F₇FeGe (C222₁) by r2SCAN+U+rVV10 -> E_form -2.59 eV per atom
PtS₂Sn (Pc) by r2SCAN+rVV10 -> E_form -0.46 eV per atom
LiNbRu₂ (Fm-3m) by r2SCAN -> volume per atom 14.0 A^3/atom
MoNi2ZnP3 (Pm) by r2SCAN+rVV10 -> E_form -0.46 eV per atom
GeY₂ (R-3) by the learned potential PET-MAD, at its own relaxed structure and not DFT's -> volume after relaxation with a machine learning potential 26.19 A^3/atom, ML-potential energy of formation for structures optimised with the same potential -0.825 eV per atom, MLIP energy above competing phases (MLIP-relaxed structures) 14 meV/atom
Ca₃NbO₅ (C2/m) by r2SCAN -> largest atomic magnetic moment 0.39 μ_B, magnetization 0.00 T, energetic preference for ferromagnetism over the lowest-lying alternative ordering -25 meV per magnetic atom
AgCSc (C2/m) by r2SCAN -> E_form -0.20 eV per atom
Co₂NbP₃ (P-6m2) by r2SCAN+rVV10 -> net spin moment 0.00 μB per atom
NOPZr₂ (P4/nmm) by r2SCAN+rVV10 -> volume per atom 14.8 A^3/atom
InSn₂V₉ (P-3c1), (10-12)-oriented surface by PBEsol -> surface energy 2.12 J/m2
HgMn₂Te₂ (I4/mmm) by HSE06 -> calculated lowest direct bandgap 2.06 eV, calculated energy gap including spin-orbit interaction 1.47 eV
Al₂Co₂Ni (I4mm) by PBEsol (remark: the magnetic order is undecided) -> largest atomic magnetic moment 0.72 μ_B, magnetization 0.19 T, absolute spin polarisation at the Fermi level 65 %, energetic preference for ferromagnetism over the lowest-lying alternative ordering 1 meV per magnetic atom